With r2SCAN meta-GGA, we obtain for Cl substituting for S in TiS (P-6m2) (1 in 27) a N(E) within ~0.4 eV of EF of 0.283 states/eV per atom.
With r2SCAN meta-GGA, we obtain for Mn replacing Ag (MnAg) in rhombohedral InAgSe2 (R-3m) (1 out of 7) a N(E) within ~0.4 eV of EF of 0.101 states/eV per atom, a spin polarisation in the vicinity of the Fermi level of 1.76 %, a total spin magnetic moment of the cell of 5.048 μ_B and a max. atomic spin moment ms of 4.566 μ_B.
With r²SCAN+SOC, we obtain for tetragonal CuAuPtTi (I-4m2) a N(E) within ~0.4 eV of EF of 0.667 states/eV per atom.
With DFT (PBEsol), we obtain for the neutral H vacancy (VH) in orthorhombic Sn3Ca5H (Fmmm) (cell size N_atoms = 36) a N(E) within ~0.4 eV of EF of 0.474 states/eV per atom.